First-principles data

r2SCAN+rVV10 gives a film of TiPtGe(100) (F-43m) on Ba3P4(110) (Fdd2) an interfacial dipole shift of 2.04 eV.